DFT results

monoclinic RbKHgCl4 (P2_1/m) | r2SCAN+rVV10 | electron mass (along b): 0.61 m_e | electron mass (at 7° from c): 0.71 m_e | electron mass (at 7° from the normal to the bc plane): 0.83 m_e
monoclinic Na2Co2MnO6 (C2/m) | r2SCAN+U | electron mass (at 19° from the normal to the bc plane): 1.9 m_e | electron mass (along b): 3.1 m_e | electron mass (at 19° from c): 3.3 m_e
tetragonal Pb2RuO5 (I4mm) | r2SCAN+rVV10 | electron mass (in the ab plane): 4.9 m_e | electron mass (along c): 4.2 m_e
monoclinic NiCr2Se4 (C2/m) | DFT-r2SCAN | electron mass (along b): 0.92 m_e | electron mass (at 11° from a): 0.93 m_e | electron mass (at 11° from the normal to the ab plane): 2.7 m_e
monoclinic Sr5Ca3Si4 (Pm) | DFT-r2SCAN | electron mass (along b): 0.13 m_e | electron mass (along c): 0.58 m_e | electron mass (normal to the bc plane): 0.69 m_e
C8H8Br2N4O2Re (C2/c) | r2SCAN+rVV10 | electron mass (normal to the ab plane): 4.4 m_e | electron mass (along a): 35 m_e
triclinic C28H20Br2HgN8O2 (P-1) | r2SCAN+rVV10 | electron mass (along a): 2.2 m_e | electron mass (at 2° from c): 31 m_e
LaAu3F12 (R-3c) | DFT-r2SCAN | electron mass (in the ab plane): 12 m_e | electron mass (along c): 6.0 m_e